Simulation summary

| Compound | Symmetry | Case | Theory | Result |
|---|---|---|---|---|
| post-perovskite CaPtO₃ | - | 600 K | r²SCAN | 50% thermal conductivity accumulation frequency at 100 nm grain size 130 cm-1; 90% thermal conductivity accumulation frequency at 100 nm grain size 374 cm-1 |
| tetragonal InO (indium monoxide) | I4/mmm, tetragonal | - | HSE06+SOC | thermopower S (undoped, T = 900 K) -346 μV/K |